Calculated properties

BLYP predicts that Ba2Zn2GeSn (space group P-6m2) has a theoretical band gap of 0.00 eV.

DFT-HSE06 gives Y4Ni2SiGe3 (space group Cm) a theoretical band gap of 0.00 eV.

HISS predicts that Cs3ScF6 (space group Fm-3m) has a theoretical band gap of 9.24 eV.

r²SCAN+D3(BJ) predicts that a 2D sheet of TiSn2S6 (space group R-3) (1L) has a theoretical band gap of 0.83 eV.

vdW-DF3-opt2 predicts that SnAg2InBi (space group P3m1) has a theoretical band gap of 0.00 eV.

r²SCAN+SOC predicts that the (0001) surface of TaIr3 (space group R-3m) (11.1 Å film) has a theoretical band gap of 0.00 eV.

DFT-HSE06 gives SrAu6Si(10-10) (space group R-3m) (film thickness 5.8 Å) a theoretical band gap of 0.00 eV.

HSE06+D3(BJ) gives ordered NbTe0.5Se0.5S (space group Pm) a theoretical band gap of 0.00 eV.

DFT (LDA) predicts that a 2D sheet of Mg2Al2Se3Te2 (space group P-3m1) (2 layers thick) has a theoretical band gap of 1.81 eV.

DFT-HSE06 gives CoPtNiAl(11-20) (space group R3m) (film thickness 8.1 Å) a theoretical band gap of 0.00 eV.

HISS predicts that magnesium orthogermanate (space group Fddd) has a theoretical band gap of 6.09 eV. Measurements on Mg2GeO4 (spinel, Fd-3m) find an optical gap of 5.1 eV (film, spectroscopic ellipsometry).

DFT-HSE06 predicts that the (100) surface of BaAg2BSe4 (space group I-42m) (17.0 Å film) has a theoretical band gap of 0.00 eV.

DFT-HSE06 predicts that Ti2TaMo3 (space group P4mm) has a theoretical band gap of 0.00 eV.

AM05 gives the (001) surface of Pd5Al2 (space group C2/c) (3.6 Å film) a theoretical band gap of 0.00 eV.

DFT-PBEsol gives ScTi2N2(010) (space group Immm) (film thickness 10.3 Å) a theoretical band gap of 0.00 eV.

DFT-HSE06 gives Zr2Ge(100) (space group I4/mmm) (film thickness 3.9 Å) a theoretical band gap of 0.00 eV.